Computed values

## bare Ru(0001), reaction Et* + H* → C2H6 (ligand's removal by adsorbed hydrogen; following C2H6 → Et* + H*), 1.01 nm² cell
RPBE//r²SCAN+rVV10 results
remark: not checked against measurements
reaction energy (to the separated products): -0.42 eV
reaction energy (to the adsorbed products, before desorption): -0.07 eV
desorption energy of the gaseous product: -0.35 eV

## elementary step CH₂C(O)CHC* + O* → CHC(O)CHC* + OH* on Mo(110)
RPBE//rev-vdW-DF2 results
remark: not checked against measurements
reaction energy (each species adsorbed separately): 1.19 eV